Formula & Space group & Case & Functional & Remark & Result \\
\hline
amorphous multicomponent oxide with In, Ga and Zn cations in a mole ratio of 1:3:6 & - & O atom (bonded to 1 Ga and 2 Zn; 3.12 Å from the defect) at interstitial H (charge -1; as H on metal; nearest metals Ga at 1.6 Å, Zn at 1.9 Å, Zn at 2.6 Å, Ga at 2.7 Å and Ga at 3.1 Å) & r2SCAN & such values missed their lab check; a learned potential made the glass; usually not the lowest form at this charge & ¹⁷O C_Q 5.19 MHz; EFG tensor asymmetry 0.13 \\
dissociation of cyclo[CH2CH2CH2CH2CH]* into cyclo[CH2CH2CH2CHCH]* and H* on the Si-terminated IrSi(011) surface (axes b < a < c) & - & - & optB88-vdW//rev-vdW-DF2 & the same calculation in rev-vdW-DF2 missed its lab check & reaction barrier measured from the adsorbed reactant 1.05 eV \\
surface step MoO2Br2* + B* → MoO2Br* + BBr* on the (110) face of molybdenum & - & - & r2SCAN+rVV10//rev-vdW-DF2 & this method puts whole depositions too far uphill & reaction energy for separately adsorbed reactants and products 0.77 eV \\
bare TiN(100) & - & reaction Mo(MeCp)(CO)2(NO) → O* + C8H7MoNO2* (Mo(MeCp)(CO)2(NO) = dicarbonyl(methylcyclopentadienyl)(nitrosyl)molybdenum) at a full inhibitor layer of acetic acid (bound by AcOH → C2H3O2* + ½ H2; 5.6 per nm²), 1.78 nm² cell & optB88-vdW//r2SCAN+rVV10 & not checked against measurements; the top may be a constrained point on the way into the layer & ΔE_TS (vs. separated reactants) 3.14 eV; increase in TS energy caused by the inhibitor, relative to the uninhibited surface, each at its best site 5.26 eV \\
wurtzite ZnO & P63mc & Na on Zn's site next to interstitial H, charge 0, Cs symmetry, local vibrational mode: the 2nd highest of 4, a bend or wag of H across its bond to O & HSE06 at r2SCAN's lattice & - & harmonic wavenumber 898 cm-1 \\
gaseous AlMe(NEt2)⁺ & - & singlet, cation of: (diethylamido)(methyl)aluminium & ωB97X-D3(BJ) & - & q_Hirshfeld(Al) 0.76 e; total Hirshfeld charge of the methyl group 0.00 e; net Hirshfeld charge on the diethylamide ligand 0.25 e \\
ZrO2(-111) (monoclinic phase, bare surface) & - & reaction Zr* + iPrOH(g) → Zr(OiPr)* + H* (on O) at a top Zr atom (originally bonded to 6 O), simulation cell with a 1.33 nm² cross-section parallel to the surface & RPBE//r2SCAN+rVV10 & not checked against measurements & ligand-uptake reaction energy -0.41 eV \\
alpha-quartz SiO2 & P3221 & N on O's site next to interstitial H, charge 0, C1 symmetry, local vibrational mode: the 2nd highest of 3, a bend or wag of H across its bond to N & r2SCAN & may lie within the host's longitudinal optical band & harmonic wavenumber 1253 cm-1; harmonic wavenumber after ¹⁴N → ¹⁵N isotopic substitution at the defect N atom 1241 cm-1 \\